Relaxed structures from a DFT study of Be on Ga's site next to a vacancy of As in GaAs (F-43m)

They can include metastable forms, forms that only their symmetry keeps from distorting, and reference structures, such as a clean host or a free molecule. Many lattices were held, and may come from another functional. Learned potentials proposed many of the starting structures, and made any amorphous part.

A supercell with the defect (107 As, 1 Be and 107 Ga atoms), relaxed in r2SCAN:
215
Lattice="0 0 -17.0037 17.0042 0 0 0 -17.0043 0" pbc="T T T"
Ga 11.373 -16.954 -16.992
Ga 2.793 -14.206 -16.99
Ga 5.656 -11.352 -16.999
Ga 0.031 -11.316 -16.973
Ga 2.847 -8.496 -16.998
Ga 0.017 -5.68 -16.987
Ga 5.676 -5.66 -16.999
Ga 11.352 -5.661 -17.001
Ga 14.25 -2.833 -16.978
Ga 5.661 0.002 -16.999
Be 0.304 -0.304 -16.7
As 12.95 -15.536 -15.769
As 1.355 -15.67 -15.649
As 7.087 -15.587 -15.587
As 4.231 -12.771 -15.591
As 9.943 -12.765 -15.601
As 15.612 -12.791 -15.647
As 1.435 -9.895 -15.569
As 7.088 -9.931 -15.589
As 12.765 -9.925 -15.594
As 4.264 -7.081 -15.582
As 9.927 -7.085 -15.59
As 15.59 -7.088 -15.582
As 1.427 -4.254 -15.578
As 7.098 -4.241 -15.587
As 12.772 -4.233 -15.592
As 4.252 -1.419 -15.581
As 9.946 -1.395 -15.596
As 15.679 -1.361 -15.649
Ga 11.447 -14.187 -14.275
Ga 2.822 -16.993 -14.182
Ga 8.518 -16.996 -14.175
Ga 14.22 -16.991 -14.241
Ga 0.014 -14.206 -14.211
Ga 5.663 -14.172 -14.174
Ga 14.186 -11.373 -14.214
Ga 2.838 -11.341 -14.166
Ga 8.517 -11.349 -14.177
Ga 0.006 -8.496 -14.157
Ga 5.677 -8.509 -14.168
Ga 11.345 -8.508 -14.176
Ga 2.843 -5.67 -14.161
Ga 8.511 -5.667 -14.172
Ga 14.177 -5.664 -14.17
Ga -0.001 -2.827 -14.177
Ga 5.675 -2.829 -14.167
Ga 11.352 -2.821 -14.174
As 4.248 -15.589 -12.757
As 9.977 -15.572 -12.811
As 15.596 -15.59 -12.765
As 1.413 -12.771 -12.773
As 7.088 -12.758 -12.759
As 12.772 -12.765 -12.776
As 9.924 -9.923 -12.759
As 15.592 -9.941 -12.774
As 7.09 -7.084 -12.754
As 12.758 -7.087 -12.758
As 9.928 -4.244 -12.76
As 15.593 -4.247 -12.755
As 1.422 -1.419 -12.752
As 7.094 -1.409 -12.755
As 12.784 -1.389 -12.794
As 4.255 -9.923 -12.749
As 1.422 -7.081 -12.74
As 4.257 -4.247 -12.747
Ga 11.354 -16.999 -11.364
Ga 8.526 -14.176 -11.364
Ga 11.345 -11.348 -11.355
Ga 14.177 -8.516 -11.351
Ga 14.176 -2.817 -11.355
Ga 2.83 -14.172 -11.341
Ga 14.184 -14.177 -11.348
Ga 0.005 -11.352 -11.348
Ga 5.672 -11.343 -11.333
Ga 2.836 -8.509 -11.327
Ga 8.506 -8.505 -11.34
Ga 0.005 -5.66 -11.328
Ga 5.671 -5.669 -11.333
Ga 11.34 -5.667 -11.343
Ga 2.837 -2.829 -11.329
Ga 8.507 -2.832 -11.339
Ga 0.005 0.002 -11.343
Ga 5.666 0.001 -11.338
As 1.417 -15.587 -9.917
As 7.081 -15.58 -9.923
As 12.757 -15.586 -9.927
As 4.245 -12.758 -9.916
As 9.921 -12.755 -9.928
As 15.588 -12.756 -9.922
As 1.415 -9.931 -9.916
As 7.084 -9.919 -9.92
As 12.755 -9.925 -9.93
As 4.25 -7.084 -9.914
As 9.92 -7.083 -9.924
As 15.59 -7.092 -9.923
As 1.417 -4.241 -9.906
As 7.086 -4.247 -9.919
As 12.757 -4.24 -9.933
As 4.25 -1.409 -9.91
As 9.926 -1.407 -9.932
As 15.589 -1.412 -9.921
Ga 2.829 -16.996 -8.486
Ga 14.173 -16.999 -8.508
Ga -0.001 -14.172 -8.5
Ga 5.64 -14.176 -8.478
Ga 11.34 -14.17 -8.511
Ga 2.827 -11.35 -8.487
Ga 8.497 -11.342 -8.507
Ga 14.173 -11.336 -8.507
Ga -0.001 -8.512 -8.494
Ga 5.664 -8.505 -8.498
Ga 11.335 -8.506 -8.513
Ga 2.832 -5.667 -8.494
Ga 8.499 -5.669 -8.505
Ga 14.168 -5.665 -8.517
Ga 0 -2.814 -8.49
Ga 5.665 -2.832 -8.498
Ga 11.334 -2.832 -8.513
Ga 8.493 -0.001 -8.511
As 9.91 -15.581 -7.095
As 15.585 -15.586 -7.082
As 1.403 -12.765 -7.061
As 7.076 -12.755 -7.083
As 12.748 -12.748 -7.089
As 4.245 -9.923 -7.081
As 9.912 -9.918 -7.093
As 15.586 -9.931 -7.074
As 1.414 -7.085 -7.077
As 7.08 -7.083 -7.084
As 12.75 -7.079 -7.099
As 15.592 -4.253 -7.087
As 4.244 -4.244 -7.077
As 9.914 -4.245 -7.09
As 1.408 -1.395 -7.058
As 7.073 -1.407 -7.079
As 12.754 -1.416 -7.089
As 4.193 -15.572 -7.027
Ga 5.64 -16.999 -5.651
Ga 8.493 -14.17 -5.664
Ga 14.194 -14.137 -5.679
Ga 5.649 -11.349 -5.66
Ga 11.331 -11.326 -5.673
Ga 2.828 -8.508 -5.659
Ga 8.491 -8.506 -5.669
Ga 14.17 -8.49 -5.682
Ga 0.003 -5.661 -5.652
Ga 5.661 -5.667 -5.664
Ga 11.326 -5.672 -5.679
Ga 14.158 -2.852 -5.679
Ga 2.83 -2.821 -5.653
Ga 8.491 -2.832 -5.671
Ga 11.311 -0.012 -5.693
Ga 0.012 -16.954 -5.631
Ga 2.729 -14.187 -5.557
Ga 16.997 -11.356 -5.636
As 12.723 -15.542 -4.282
As 9.916 -12.748 -4.256
As 12.733 -9.884 -4.271
As 9.905 -7.079 -4.254
As 15.589 -7.087 -4.252
As 12.751 -4.261 -4.253
As 7.078 -15.586 -4.247
As 4.228 -12.765 -4.232
As 15.57 -12.765 -4.2
As 1.41 -9.925 -4.24
As 7.074 -9.925 -4.249
As 4.246 -7.087 -4.246
As 1.413 -4.234 -4.233
As 7.071 -4.24 -4.247
As 4.21 -1.389 -4.22
As 9.915 -1.416 -4.25
As 15.626 -1.443 -4.249
As 1.235 -15.536 -4.055
Ga 13.941 -0.209 -3.063
Ga 14.137 -11.302 -2.867
Ga 2.763 -16.991 -2.785
Ga 8.497 -16.999 -2.831
Ga 5.656 -14.177 -2.82
Ga 11.326 -14.137 -2.811
Ga 2.79 -11.373 -2.818
Ga 8.497 -11.336 -2.831
Ga 5.653 -8.516 -2.827
Ga 11.323 -8.49 -2.835
Ga 16.999 -8.506 -2.822
Ga 2.834 -5.664 -2.827
Ga 8.487 -5.665 -2.836
Ga 14.17 -5.681 -2.834
Ga 11.325 -2.852 -2.847
Ga 0.026 -2.833 -2.755
Ga 5.649 -2.817 -2.828
Ga 16.618 -14.229 -2.469
As 4.239 -15.59 -1.409
As 9.922 -15.586 -1.42
As 1.357 -12.791 -1.392
As 7.082 -12.756 -1.416
As 12.804 -12.765 -1.434
As 4.23 -9.941 -1.412
As 9.931 -9.931 -1.419
As 15.588 -9.929 -1.416
As 1.422 -7.088 -1.415
As 7.081 -7.092 -1.414
As 12.753 -7.087 -1.416
As 9.917 -4.253 -1.413
As 15.594 -4.278 -1.411
As 4.249 -4.247 -1.411
As 7.083 -1.412 -1.415
As 12.755 -1.443 -1.379
As 1.355 -1.361 -1.326
Ga 14.535 -14.229 -0.387
Ga 8.504 -14.172 -0.002
Ga 11.368 -11.356 -0.007
Ga 8.51 -8.512 -0.001
Ga 14.183 -8.506 -0.006
Ga 2.827 -2.827 -0.001
Ga 8.515 -2.814 0
